DFT results

* polar Pca2_1 Hf0.5Zr0.5O2(001) slab between the Ta faces of two TaN(111) electrodes shorted together, 8 cation planes thick, ordered alloy, rock-salt TaN strained to fit the film, abrupt single-domain model, polarization counted from cubic fluorite, with 1/2 O added and 1/2 H added for each outermost cation at its top interface, polarized away from the top interface, at the interface that the polarization points away from: r2SCAN+rVV10 (remark: not checked against measurements; an electrode reconstructed) areal density of contacts from the film's Hf to the electrode's Ta 12.6 per nm², shortest length of contacts from the film's Hf to the electrode's Ta 3.20 Å, mean length of contacts from the film's Hf to the electrode's Ta 3.58 Å, areal density of contacts from the film's Zr to the electrode's Ta 12.6 per nm², shortest length of contacts from the film's Zr to the electrode's Ta 3.23 Å, mean length of contacts from the film's Zr to the electrode's Ta 3.61 Å